Calculated properties

According to G0W0@ωB97X-D3(BJ)//ωB97X-D3(BJ), gaseous Al(EtCp)Me2 (name: (ethylcyclopentadienyl)dimethylaluminium) (remark: not checked against measurements) has a binding energy of occupied level 8 (counted from the highest, with levels of like energy grouped) of 13.4 eV, a binding energy of occupied level 9 (counted from the highest, with levels of like energy grouped) of 13.5 eV, a binding energy of occupied level 10 (counted from the highest, with levels of like energy grouped) of 13.8 eV, a binding energy of occupied level 11 (counted from the highest, with levels of like energy grouped) of 14.5 eV, a binding energy of occupied level 12 (counted from the highest, with levels of like energy grouped) of 14.9 eV and a binding energy of occupied level 13 (counted from the highest, with levels of like energy grouped) of 15.5 eV.
According to r2SCAN, an In atom (with a share of the trapped electrons; neighbours O at 2.14, 2.19, 2.30, 2.31 and 2.33 Å; nearest metal Ga at 2.73 Å; 1.95 Å from the defect) at an O vacancy holding one H (charge -1; as H on metal; the missing O was bonded to 2 In and 1 Ga; nearest metals Ga at 1.6 Å, In at 1.9 Å, In at 2.4 Å, In at 3.1 Å and Ga at 3.1 Å) in amorphous In-Ga-O with In:Ga = 2:1 (remark: not checked against measurements; a learned potential made the glass; metals trap two of the electrons, and in HSE06 such forms are almost never as stable as charge +1; without the cell's charged background, about 0.2 eV higher per unit of positive charge; with the core hole its sign may differ) has an initial-state In 1s binding-energy shift (relative to its element's mean in the defect-free film) of 0.08 eV and an initial-state In 1s binding-energy shift (relative to the same atom without the defect) of 0.23 eV.
According to r²SCAN on HSE06 geometries, Hf-site Pt (Pt_Hf) in hafnium zirconate (Pc) (polar orthorhombic phase, Hf and Zr in alternate (001) planes, charge -3, spin 1/2, about C1 symmetry, nucleus: Zr with 7 O at 2.02 to 2.33 Å and 1 Pt at 2.77 Å, 2.77 Å from the atom with the most spin) (remark: hardly checked against measurements for such a metal; this charge is never the stable one; the isotropic part is numerically unsure by about 3 MHz; the isotropic part lacks core polarization; in a test radical the isotropic part was over 25% off the all-electron value) has an isotropic ⁹¹Zr hyperfine coupling a of 2.83 MHz.
At the ωB97M-V/SMD//B3LYP-D4 with no outer waters level, the aqueous conversion of [Ti(H2PO4)2(OH)3(H2O)]⁻ (octahedral, singlet, ligand bound by 2 phosphoryl O, protonated at phosphoryl O ×4) to [Ti(HPO4)2(OH)(H2O)2]⁻ (octahedral, singlet, ligand bound by 3 phosphoryl O, protonated at phosphoryl O ×2) (balanced by liquid water; ligand, in any protonation state: phosphate) (remark: not checked against measurements) shows a standard Gibbs energy change at 25 °C of 3.9 kJ/mol.
At the PBEsol ΔSCF on r²SCAN+rVV10 geometries level, an O atom (in C5H10O2; bonded to C, and to Si of the surface) of reacted tBuCOOH (turned into C6H13O2 (with CH3 from the slab, on Si)) on OSiMe3- and OH-terminated amorphous SiO₂ (2.1 and 2.1 per nm², respectively) (coverage 0.69 per nm²) (remark: not checked against measurements; one small patch, and a learned potential made the glass; the surface is metastable, as it has a lower form; other products may be lower) shows a core-level O 1s binding-energy shift (relative to O bonded to C in gaseous tBuCOOH) of -1.52 eV.
At the rev-vdW-DF2 level, CH adsorbed on Si-terminated Mo3Si(110) precovered with 11.8 N per nm² (1.35 nm² cell) (remark: this method missed its lab check on clean surfaces; the surface itself rearranges; the layer rearranges into a higher form than its reference, and a lower one may exist; the layer has a lower arrangement that the search missed; may include a further rebuilding of the surface) shows a formation energy (against CH4(g) and H2(g)) of 0.79 eV and a change in adsorption energy from the clean surface (positive if weaker) of -0.50 eV.
At the RPBE + transition-state theory with a kT/h prefactor level, V_O near an interface of the La-doped HfO₂/SiO₂/Si(001) stack (0.3 Å into the amorphous SiO2 from interface 3, the second interface of SiO2 with HfO2, total charge 0, reaction: the O vacancy + H2 → 2 H on its cations) (remark: one path at one site in one model; not checked against measurements) shows a log10 of the zero-point-corrected forward rate per second (at 125 °C) of 11.0, a log10 of the zero-point-corrected forward rate per second (at 400 °C) of 12.0, a log10 of the zero-point-corrected reverse rate per second (at 125 °C) of 0.1 and a log10 of the zero-point-corrected reverse rate per second (at 400 °C) of 5.6.
At the r²SCAN+rVV10 on rescaled rev-vdW-DF2 geometries level, Ir in place of one Ru atom in the top plane of the Al/Ru-terminated RuAl(110) surface (remark: the same calculation in rev-vdW-DF2 missed its lab check on pure metals; the slab may have a lower magnetic state) shows a substitution energy (Ir taken from solid Ir, Ru returned to solid Ru) of -0.91 eV and a segregation energy (from the like site 4.2 Å deep, negative if this site is favored) of 0.06 eV.
At the LAK on r²SCAN geometries level, an O atom (bonded to 4 Zn; 2.64 Å from the defect) at an O vacancy with one H 2.6 Å away (charge -1; as H on metal; the missing O was bonded to 4 Zn; the metals nearest to the vacant site are Zn at 1.5 Å, Zn at 1.6 Å, Zn at 1.8 Å, Zn at 2.1 Å and Zn at 3.5 Å) in amorphous Ga-Zn oxide (Ga:Zn = 1:2) (remark: such values missed their lab check; a learned potential made the glass; metals trap two of the electrons, and in HSE06 such forms are almost never as stable as charge +1) shows a quadrupole coupling C_Q of ¹⁷O of -3.21 MHz.
According to r2SCAN, an H atom (neighbours Zn at 1.60 Å (which has 3 O), In at 1.83 Å (4 O); nearest O at 2.29 and 2.50 Å) at an O vacancy with one H 2.9 Å away (charge -1; as H on metal; the missing O was bonded to 3 In and 1 Zn; the metals nearest to the vacant site are In at 1.9 Å, In at 2.1 Å, Zn at 2.2 Å, In at 2.2 Å and In at 3.6 Å) in amorphous InGaZnO_x (In/Ga/Zn molar ratio 4/1/1) (remark: such values missed their lab check, which had only other elements; a learned potential made the glass; it may ionize in a larger cell; metals trap two of the electrons, and in HSE06 such forms are almost never as stable as charge +1) has a quadrupole coupling C_Q of ²H of 0.063 MHz and a field-gradient asymmetry η of 0.60.
According to PBEsol, Hf on Al's site in a stack of amorphous Al2O3 between Mo(110) electrodes with 6.2 more O per nm² (2.3 Å from the electrode's outer plane at interface 1, at a site bonded to 5 O, 8.9×10¹³ per cm²) (remark: one site in one model; only its sign was checked against measurements) has a shift of the electron barrier (positive if the effective work function rises) of -0.05 eV.
At the HSE06-D3(BJ) on r²SCAN+rVV10 geometries level, a bilayer of GaSe-type GaInS2 (S-Ga-In-S from the bottom) on GaSe midway between AbbA BccB and AbbA CaaC stacking (sites lettered from the bottom, anions in capitals, strained to a common lattice) (remark: not checked against measurements) shows an electrostatic potential step (vacuum above minus below) of -399.2 mV.
According to r2SCAN, the Cd-vacancy pair (Cd_Ga–Va_Ga) in gallium mononitride (net spin 0 μB at charge 0 and 1 μB at charge -1, in a metastable form at charge -1) (remark: the same atoms are lower as another defect; a lower electronic state was found; such values missed their lab check) has an emission width at 0 K (hole capture at charge -1) of 0.35 eV.
At the ωB97M-V//ωB97X-D3(BJ) level, gaseous Fe(cod) (name: (1,5-cyclooctadiene)iron) (remark: a ground state's spin is unsure; spin-contaminated; more diffuse functions might bind the anion more) shows a Fe 4s share of the extra electron's orbital in the relaxed anion of 48 %, a C 2p share of the extra electron's orbital in the relaxed anion of 5 %, a share of the extra electron's orbital in the relaxed anion that lies outside the free atoms' occupied shells of 43 % and a root-mean-square radius of the extra electron's orbital in the relaxed anion of 3.0 Å.
At the r²SCAN+rVV10 level, the etch reaction SnF4(s) + CH3COOH(g) → SnF3(CH3COO)(g) + HF(g) of bulk crystalline SnF₄ (I4/mmm) shows an overall reaction energy per atom removed of 1.77 eV.
According to rev-vdW-DF2, the reaction Ir(CH2CHCH2)(CO)2* → Ir(CO)2* + CH2CHCH2* on Ir(100) (remark: this method puts whole depositions too far uphill) has a reaction energy (each species adsorbed separately) of -0.34 eV.